{"formula": "HfMnCo4", "sg": "F-43m", "xc": "r2SCAN", "crystal density [g/cm3]": 10.12, "E_compound − E_competing phases [meV/atom]": -23, "cohesive energy of the solid [eV/atom]": 5.01, "N(E_F) [per eV per atom]": 1.07}